Simulation summary

Crystal, Space group, Method, Mean electron mass [m_e]
GeLi2PbSe4, "Cm, no. 8", DFT-r2SCAN, 0.39
Ba3O6W, "Fm-3m, no. 225", DFT-r2SCAN, 0.71
tetragonal MoNiO6Sr2, -, r2SCAN+U, 3.00
LaNiO6Po, "C2, no. 5", r2SCAN+U, 3.70
Ba2F7In, "P2_1/c, no. 14", DFT-r2SCAN, 0.63
CoMg2N2, "C2/m, no. 12", DFT-r2SCAN, 2.90
F6K2MnV, "Fm-3m, no. 225", r2SCAN+U, 0.54
C14H16Cl2N2O6, "P-1, no. 2", r2SCAN+rVV10, 30.00
ordered Rb2CuSb0.5P0.5, "Amm2, no. 38", r2SCAN+rVV10, 0.44
Mg2Nb2O7, "P-1, no. 2", DFT-r2SCAN, 5.60
BiMgO6Pa, "P312, no. 149", DFT-r2SCAN, 2.10
BaHMgSb, "P3m1, no. 156", r2SCAN+rVV10, 0.39
Li2Be2S3, C2/c, DFT-r2SCAN, 0.71
Cl3TlV, "P6_3/mmc, no. 194", r2SCAN+U+rVV10, 1.40
Cl4K2Se, "I4/mmm, no. 139", r2SCAN+rVV10, 0.84
C14H9CuN6S, "P-1, no. 2", r2SCAN+rVV10, 3.00
F6HgTe, "P-31c, no. 163", DFT-r2SCAN, 0.72
Br5GaTl4, "I4/mmm, no. 139", r2SCAN+rVV10, 0.40
EuIr2P2, "P3_221, no. 154", DFT-r2SCAN, 1.10
Ag2Br6KTl, "R3, no. 146", r2SCAN+rVV10, 0.53
BaSnSi3O9, P-6c2, DFT-r2SCAN, 0.52
Ba2BiNpO6, "C2/m, no. 12", DFT-r2SCAN, 22.00
Ca2Sn, "Pnma, no. 62", DFT-r2SCAN, 0.29
Ba2LuO6Sb, "Fm-3m, no. 225", DFT-r2SCAN, 0.38